Calculated properties

[HSE06 on r²SCAN geometries] amorphous InGaO_x (In/Ga = 2/1), O atom (bonded to 3 In and 1 Ga; 2.35 Å from the defect) at an O vacancy (charge +2; the missing O was bonded to 2 In and 2 Ga; nearest metals In at 2.1 Å, Ga at 2.2 Å, In at 2.2 Å, Ga at 2.5 Å and Ga at 3.7 Å) (remark: such values missed their lab check; a learned potential made the glass): C_Q(¹⁷O) = 3.94 MHz
[DFT (r2SCAN)] amorphous In-Ga oxide (In:Ga = 1:5), O atom (neighbours Ga at 1.84 Å (which has 4 O), Ga at 1.88 Å (4 O), In at 2.15 Å (4 O); 3.6 Å from the defect) at an O vacancy holding one H (charge -1; as H on metal; the missing O was bonded to 1 In and 2 Ga; nearest metals Ga at 1.4 Å, Ga at 1.6 Å, In at 2.4 Å, Ga at 2.8 Å and Ga at 3.4 Å) (remark: such values missed their lab check; a learned potential made the glass; metals trap two of the electrons, and in HSE06 such forms are almost never as stable as charge +1): C_Q(¹⁷O) = 5.20 MHz, EFG asymmetry parameter η = 0.87
[DFT (r2SCAN)] amorphous Ga-Zn oxide (Ga:Zn = 1:2), O atom (bonded to 2 Ga and 1 Zn; 1.85 Å from the defect) at interstitial H (charge +1; as a hydroxyl; nearest metals Zn at 2.4 Å, Zn at 2.5 Å, Ga at 2.6 Å, Zn at 2.7 Å and Ga at 3.4 Å) (remark: such values missed their lab check; a learned potential made the glass; includes a lasting rearrangement of the glass): C_Q(¹⁷O) = 5.00 MHz, EFG asymmetry parameter η = 0.45
[HSE06 on r²SCAN geometries] amorphous multicomponent oxide with In, Ga and Zn cations in a mole ratio of 5:1:6, O atom (bonded to 2 In and 1 Zn; to 3 In and 1 Zn without the defect; 2.87 Å from the defect) at an O vacancy holding two H (charge +2; as one H on metal and a hydroxyl; the missing O was bonded to 1 In and 2 Zn; nearest metals Zn at 1.9 Å, Zn at 2.0 Å, In at 2.2 Å, Zn at 2.7 Å and Zn at 3.1 Å) (remark: such values missed their lab check; a learned potential made the glass): C_Q(¹⁷O) = 2.41 MHz
[LAK on r²SCAN geometries] amorphous Ga-Zn oxide (Ga:Zn = 2:1), O atom (bonded to 2 Ga and 1 Zn at 1.83 to 1.94 Å) (the higher in coupling of 2 such), defect-free, quenched sample 4 (remark: such values missed their lab check; a learned potential made the glass): C_Q(¹⁷O) = 5.37 MHz
[LAK on r²SCAN geometries] In2O3 in the amorphous phase, O atom (bonded to 3 In at 2.04 to 2.17 Å) (the higher in coupling of 2 such), undefected host, quenched structure no. 7 (remark: such values missed their lab check; a learned potential made the glass): C_Q(¹⁷O) = 5.09 MHz
[DFT (r2SCAN)] amorphous multicomponent oxide with In, Ga and Zn cations in a mole ratio of 3:2:1, O atom (bonded to 3 In and 1 Ga; 3.78 Å from the defect) at interstitial H (charge -1; as a hydroxyl; nearest metals Ga at 2.4 Å, Ga at 2.5 Å, Zn at 2.5 Å, In at 2.7 Å and In at 2.7 Å) (remark: such values missed their lab check; a learned potential made the glass; it may ionize in a larger cell; metals trap two of the electrons, and in HSE06 such forms are almost never as stable as charge +1; the sign means little, as η is near 1): C_Q(¹⁷O) = 1.46 MHz, EFG asymmetry parameter η = 0.94
[DFT (r2SCAN)] amorphous InGaO_x (In/Ga = 1/2), O atom (of a hydroxyl; neighbours Ga at 2.00 Å (which has 5 O), In at 2.19 Å (5 O), In at 2.40 Å (6 O); H at 0.986 Å; 0.99 Å from the defect) at interstitial H (charge +1; as a hydroxyl; nearest metals Ga at 2.5 Å, In at 2.6 Å, Ga at 2.6 Å, In at 2.7 Å and In at 2.9 Å) (remark: such values missed their lab check; a learned potential made the glass): C_Q(¹⁷O) = -4.54 MHz, EFG asymmetry parameter η = 0.84
[DFT (r2SCAN)] amorphous In-Ga-Zn oxide (In:Ga:Zn = 2:3:1), O atom (bonded to 3 Ga and 1 Zn; to 2 Ga and 1 Zn without the defect; 2.94 Å from the defect) at an O vacancy with one H 2.5 Å away (charge -1; as H on metal; the missing O was bonded to 2 Ga and 1 Zn; the metals nearest to the vacant site are Ga at 1.4 Å, Zn at 1.6 Å, Ga at 2.9 Å, Ga at 3.4 Å and Zn at 3.4 Å) (remark: such values missed their lab check; a learned potential made the glass; metals trap two of the electrons, and in HSE06 such forms are almost never as stable as charge +1): C_Q(¹⁷O) = 2.05 MHz, EFG asymmetry parameter η = 0.54
[LAK on r²SCAN geometries] amorphous GaZnO_x (Ga/Zn = 5/1), O atom (bonded to 3 Ga; 2.81 Å from the defect) at interstitial H (charge -1; as H on metal; nearest metals Ga at 1.5 Å, Ga at 2.5 Å, Ga at 2.8 Å, Ga at 2.9 Å and Ga at 2.9 Å) (remark: such values missed their lab check; a learned potential made the glass; usually not the lowest form at this charge; includes a lasting rearrangement of the glass): C_Q(¹⁷O) = 5.41 MHz
[r²SCAN with semicore states] amorphous multicomponent oxide with In, Ga and Zn cations in a mole ratio of 2:1:2, O atom (bonded to 3 In and 1 Zn at 1.96 to 2.63 Å), undefected host, quenched structure no. 6 (remark: such values missed their lab check; a learned potential made the glass): C_Q(¹⁷O) = 5.01 MHz
[LAK on r²SCAN geometries] amorphous InZnO_x (In/Zn = 1/2), O atom (bonded to 2 In and 2 Zn at 1.90 to 2.22 Å), undefected host, quenched structure no. 5 (remark: such values missed their lab check; a learned potential made the glass): C_Q(¹⁷O) = -2.94 MHz